DFT results

[PBEsol] tetragonal MoGaO4 (I41md, no. 109): elastic constant C13 = 164.1 GPa, elastic constant C33 = 412.2 GPa, elastic constant C44 = 100.4 GPa, largest spin moment on one atom = 0.518 μB, Poisson's ratio (Hill average) = 0.325, longitudinal speed of sound in a polycrystal = 7.462 km/s
[MACE-MPA-0 (machine-learned potential)] HfZrMoZn (P4mm): volume = 18.7 Å³/atom
[HSE06] orthorhombic V5InBC (Imm2, no. 44): volume = 12.2 Å³/atom
[HSE06] monoclinic tristrontium tungstate (P21/c, no. 14): calculated widest gap near the Fermi level = 4.603 eV, calculated gap between filled and empty levels = 4.603 eV
[r2SCAN] monoclinic ordered PbS0.5Se0.5 (Pm, no. 6), neutral Pb-site vacancy (site 1 of 6), 24-atom host supercell, chemical potentials taken from the elemental phases (remark: doubtful): formation energy = 2.53 eV
[r2SCAN] orthorhombic La2AgCu (Pmn21, no. 31): lattice constant a = 4.797 Å, lattice constant b = 7.711 Å, lattice constant c = 5.802 Å
[HSE06] triclinic ordered Sn0.25Ge0.5Si0.25Se0.25S1.75 (P1, no. 1): density = 3.183 g/cm³, mean distance to the nearest neighbour = 2.211 Å, lattice constant a = 5.784 Å, lattice constant b = 5.840 Å, lattice constant c = 9.198 Å, mean distance from Se to its 2 nearest neighbours = 2.323 Å
[r2SCAN] rhombohedral Y2PtAl6Ge4 (R-3m, no. 166), neutral Pt-site vacancy, 52-atom host supercell, chemical potentials taken from the elemental phases: formation energy = 5.02 eV
[r2SCAN] moncheite (platinum ditelluride), P-for-Pt substitution, 1/9 substitution (remark: doubtful): density of states within about 0.4 eV of the Fermi level = 0.346 states/eV per atom
[r²SCAN+rVV10] (10-11)-oriented rhombohedral Ni6Zn8Ga surface (R-3, no. 148), t_film = 11.1 Å: surface energy = 1.79 J/m2
[SevenNet-l3i5 (machine-learned potential)] elpasolite Rb2NaCuF6: longitudinal speed of sound in a polycrystal = 4.229 km/s, transverse speed of sound in a polycrystal = 2.344 km/s, elastic Debye temperature = 312.0 K
[HSE06] tetragonal Ag2Cu (P4/mmm, no. 123): density of states within about 0.4 eV of the Fermi level = 0.227 states/eV per atom
[r2SCAN] rhombohedral ordered IrBiTe0.75S0.25 (R3, no. 146): formation energy = -0.27 eV/atom
[HLE17] monoclinic SbSeO (C2, no. 5), sheet, 3 monolayers: electron affinity = 4.65 eV
[HSE06] Ag4Zn5, (100) film, film thickness ~8 Å, {110}-oriented with respect to the parent cubic axes, Cu in place of the outermost Ag: work function = 4.02 eV
[PET-OMAD-S (machine-learned potential)] monoclinic InAu5Sb2 (P21/m, no. 11): bulk modulus = 75 GPa
[PET-OMat-S (machine-learned potential)] NaLiMnI4 (I-4): elastic constant C44 = 2.86 GPa, Poisson's ratio (Hill average) = 0.349, longitudinal speed of sound in a polycrystal = 1.607 km/s, transverse speed of sound in a polycrystal = 0.775 km/s, elastic Debye temperature = 74.14 K
[PBEsol] Ga5Al3PAs7 (P1), Bi substituting for As (site 6 of 7), 1 in 14: calculated widest gap near the Fermi level = 0.674 eV, calculated gap between filled and empty levels = 0.674 eV
[r²SCAN+D3(BJ)-ATM] NbPt7 (C2/m), neutral Nb-on-Pt antisite (next to 3 Nb and 9 Pt), 32-atom cell, Pt-rich: formation energy = 2.46 eV
[r2SCAN] Mg10Zn3Ga3 (P-62m), Cu substituting for Mg (next to 3 Ga, 2 Mg and 3 Zn), 1 in 20 (remark: doubtful): substitution energy = 0.11 eV
[HSE06] (100)-oriented tetragonal triiron aluminide surface (I4/mmm, no. 139), t_film = 8.0 Å (remark: doubtful: it includes the strain energy of another functional's geometry): surface energy = 1.84 J/m2
[PBEsol] orthorhombic MnFeGe (Pmmn, no. 59): bulk modulus = 161 GPa
[PBEsol] ZrTa2AlC2 (P63/mmc), neutral C vacancy, 48-atom cell, from the pure elements: formation energy = 2.33 eV
[HSE12s] Al2BP3 (Imm2), (100) surface, 7.2 Å film: calculated band gap = 1.58 eV
[r2SCAN] RbZn2BO3Br2 (R32), Ga substituting for Zn, 1 in 8 (remark: doubtful: the result may have an error that comes from the set-up or the analysis): largest spin moment on one atom = 0.203 μB
[CAM-B3LYP] Cd7ZnSe5Te3 (P3m1): calculated widest gap near the Fermi level = 3.244 eV, calculated gap between filled and empty levels = 3.244 eV
[PBEsol] hexagonal WAl5 (P6322, no. 182), Zn-for-Al substitution (site 1 of 3), 1/40 substitution: substitution energy = 0.51 eV
[HSE06] GeAsSe, Te-for-As substitution in a sheet, 1/12 substitution (remark: doubtful: it includes the strain energy of another functional's geometry): substitution energy = 1.01 eV
[r2SCAN] Nb3Ge2 (P4/mbm): density of states within about 0.2 eV of the Fermi level = 0.557 states/eV per atom
[mBEEF] trigonal BaAlP2O8 (P-3m1, no. 164), neutral H in an interstitial position, supercell size: 36 atoms: density of states within about 0.4 eV of the Fermi level = 0.430 states/eV per atom
[LDA] tetragonal ZrCuGaGe (P4/nmm, no. 129): density of states within about 0.4 eV of the Fermi level = 0.495 states/eV per atom
[HSE06] kotulskite (PdTe) (P63/mmc), Br substituting for Te, 1 in 24 (remark: doubtful): density of states within about 0.4 eV of the Fermi level = 0.361 states/eV per atom